Computed values

An atomically thin sheet of monoclinic Ge₂Sb₄SeTe₇ (space group Cm) (1 layer thick) was studied in rev-vdW-DF2, where its mean nearest-neighbor separation equals 2.935 Å, its thickness d from the bottommost to the topmost atom equals 11.21 Å, its unit cell dimension a equals 4.210 Å and its cell length b equals 7.289 Å.